Calculated properties

Calculations on Mg4Au [I4/m] with DFT (r2SCAN) yield a product of resistivity and electron mean free path along the least favourable axis of 12.7 ×10⁻¹⁶ Ω m².

With r2SCAN + spin-orbit coupling, we obtain for MnNbMoO6 [P4_2nm] a magnetic anisotropy energy (MAE) of 0.039 meV per magnetic atom.

With r2SCAN shifted to the HSE06 gap, we obtain for Cs3NbF7 [Cm] a n(589 nm) at 7° from the a axis of 1.51, a real part of the refractive index for E ∥ b at 589 nm of 1.51 and an index of refraction at 589 nm almost perpendicular to the ab-plane of 1.52.

Calculations on SrY5Ag6 [Cmmm] with DFT (r2SCAN) yield a ΔHf of -0.29 eV/atom.